Computed values

We ran PET-OMAD-S (machine-learned potential) on Cu2CdSiSe2Te2 [C2] (-1% axial strain in the [001] direction) and found that its strain energy is 0.313 meV/atom and its σ (uniaxial, tension positive) is -0.391 GPa.
We ran PBEsol+D3(BJ) on C10H16N2O3Se4 [C2/c] (on the lattice of C10H16N2O3S4) and found that its calculated direct band gap is 2.486 eV.
We ran DFT-r2SCAN on perovskite potassium zinc fluoride (under biaxial strain of +1.2% in the (110) plane) and found that its average electron effective mass is 0.46 mₑ.
When ordered WGe0.5Sn1.5 [Cm] (shear strain of +4.5% between the [010] and [001] directions) is calculated with rev-vdW-DF2, the calculated bandgap is 0.0 eV.